Calculated properties

When a surface Al atom (bonded to 3 O, and to Ru of the adsorbate; 0.5 Å above the adsorbate-free surface's top heavy atom) beside intact adsorbed Ru(EtCp)2 on bare α-Al2O3(0001) (coverage 0.73 per nm²) is calculated with r2SCAN on r2SCAN+rVV10 geometries, the ground-state q_Bader(Al) is 2.42 e and the final-state partial charge on Al from Bader analysis, including the charge of the core hole is 2.47 e.

When Ge–Ge bond scission by H₂F₃⁻ in water for the germanium model cluster GeH₂(GeH₃)–GeH₃ (3 more waters included explicitly, 1 mol dm⁻³ etchant, proceeds directly with no adduct) is calculated with ωB97M-V/SMD//B3LYP-D4 (remark: this method missed its lab check), the electronic energy of the pre-reaction complex with respect to the separated reactants is -24.6 kJ/mol, the electronic energy of the transition state relative to the separated reactants (Ge-F forms, Ge-Ge breaks and 3 H transfers) is 103.4 kJ/mol and the electronic energy change from the isolated reactants to the product complex is -14.0 kJ/mol.

We ran DFT (PBEsol) on Nb1 Rh1 (Pmma) (r2SCAN-optimized geometry with lattice parameters b < c < a) and found that its Fermi velocity averaged over the Fermi surface is 4.73 ×10⁵ m/s.

When CHF₃ on the clean bixbyite In₂O₃(111) surface (molecularly adsorbed at 0.56 per nm²) is calculated with r2SCAN+rVV10, the d_min(F_ads-In_surf) is 2.65 Å, the maximum change in C–F bond length upon adsorption is 0.029 Å and the maximum change in C–H bond length upon adsorption is 0.002 Å.

We ran rev-vdW-DF2 on the band of the rock of CH3 bonded to C (mixed with the skeletal bend at N bonded to two C and Hf; skeletal bend at Hf bonded to three N and O; the 3rd highest in wavenumber of 3 such; one mode per cell) at the reacting site after the step O-H* + Hf(NEtMe)4 → O-Hf(NEtMe)3* + HNEtMe on Si(100)-(2×1) with coadsorbed OH and H (one pair per dimer, all OH along one edge of the dimer row) (cell area 1.2 nm²) (remark: the product may have lower forms) and found that its harmonic frequency is 432 cm⁻¹.

We ran transition-state theory on optB88-vdW//r2SCAN+rVV10 on tetrakis(tert-butoxo)hafnium adsorbed on a full inhibitor layer of ethanol (bound by EtOH → C2H5O* + ½ H2; 5.7 per nm²), less one molecule per cell, on clean Ru(0001) (1.57 nm² surface unit cell, gas-phase pressure of 10 Pa) (remark: not checked against measurements; with estimated vibrations) and found that its log10 of the equilibrium site occupancy (fraction of sites) by the intact molecule at 250 °C, neglecting reactions is -6.6.

When gaseous Sn(O)H (name: hydridooxotin) is calculated with ωB97M-V without VV10//ωB97X-D3(BJ) (remark: not checked against measurements), the isotropic static electronic polarizability is 7.58 Å³.

When the reaction CH3O3S* → CH3O2S* + O* at a full inhibitor layer of methanesulfonic acid (bound by MeSO3H → CH3SO3* + ½ H2; 5.4 per nm²) on clean Cu(111) (1.48 nm² supercell) is calculated with RPBE//r2SCAN+rVV10 (remark: r2SCAN+rVV10 missed its lab check on layers' densities and losses; other bonds change too), the largest step barrier relative to a minimum on the path is 1.64 eV.

We ran CCSD(T)//ωB97X-D3(BJ) on the CO⁺ + Ru(PH₃) + 2e⁻ fragmentation channel of gas-phase Ru(CO)(PH₃) under electron impact (remark: not checked against measurements; a ground state's spin is unsure; a species has a lower, rearranged form) and found that its thermochemical threshold Eth(0 K) is 16.05 eV.

When an O atom (bonded to 2 In and 2 Ga; 2.42 Å from the defect) at an O vacancy holding two H (charge 0; as two H on metals; the missing O was bonded to 1 In, 1 Ga and 2 Zn; nearest metals Zn at 1.7 Å, Ga at 1.9 Å, Zn at 2.3 Å, In at 2.4 Å and Zn at 3.5 Å) in In-Ga-Zn oxide (amorphous, 1:3:2 metal atomic ratio) is calculated with r2SCAN meta-GGA (remark: such values missed their lab check; a learned potential made the glass), the C_Q(¹⁷O) is -1.58 MHz and the asymmetry parameter of the nuclear quadrupole interaction is 0.81.

When an O atom (bonded to 3 In and 1 Zn; 3.15 Å from the defect) at an O vacancy (charge +2; the missing O was bonded to 1 In and 2 Ga; nearest metals In at 2.1 Å, Ga at 2.6 Å, Ga at 2.7 Å, Zn at 3.2 Å and In at 3.3 Å) in In-Ga-Zn oxide (amorphous, 2:1:1 metal atomic ratio) is calculated with r2SCAN meta-GGA (remark: not checked against measurements; a learned potential made the glass; without the cell's charged background, about 0.2 eV higher per unit of positive charge; with the core hole its sign may differ), the O 1s XPS binding energy shift (initial-state approximation) referenced to the mean of all O sites in the defect-free film is 0.28 eV and the initial-state chemical shift of the O 1s XPS binding energy from the same atom's defect-free value is 0.13 eV.

When the reaction O-H* + MoO2Cl2 → O-MoO2Cl* + HCl at a full inhibitor layer of ethanol (bound by EtOH + OH* → C2H5O* + H2O; 3.4 per nm²), less one molecule per cell, on amorphous WO3 with 4.1 OH per nm² (a model of tungsten's native oxide) (1.46 nm² cell, gas at 10 Pa) is calculated with transition-state theory on ωB97M-V//r2SCAN+rVV10 (remark: not checked against measurements; from a constrained structure, not a true saddle; one patch of a glass that a learned potential made; with estimated vibrations), the common logarithm of the net per-site reaction rate in s⁻¹ at 250 °C, competition from other reactions ignored is -2.7, the common logarithm of the net per-site reaction rate in s⁻¹ at 400 °C, competition from other reactions ignored is -2.3 and the common logarithm of the net per-site reaction rate in s⁻¹ at 550 °C, competition from other reactions ignored is -2.0.